r2SCAN's bands with HSE06's correction to the gap (with spin-orbit coupling) gives CaSiH6 (space group R-3m) (temperature: 600, doping: 21) a calculated signed energy gap Eg including SOC (negative for overlapping bands) of 2.63 eV.
r2SCAN's bands with HSE06's correction to the gap (with spin-orbit coupling) gives LuCuTe2 (space group P3m1) (temperature: 600, doping: 20) a calculated signed energy gap Eg including SOC (negative for overlapping bands) of 0.98 eV.
r²SCAN predicts that Zr2BrCl (space group R3m) (temperature: 900, doping: 20) has a calculated signed energy gap Eg including SOC (negative for overlapping bands) of -0.08 eV.
r2SCAN's bands with HSE06's correction to the gap (with spin-orbit coupling) predicts that HfSeS (space group P3m1) (temperature: 600, doping: 21) has a calculated signed energy gap Eg including SOC (negative for overlapping bands) of 1.30 eV.
r2SCAN's bands with HSE06's correction to the gap (with spin-orbit coupling) gives PtUO4 (space group C2/m) (temperature: 600, doping: 20) a calculated signed energy gap Eg including SOC (negative for overlapping bands) of 1.76 eV.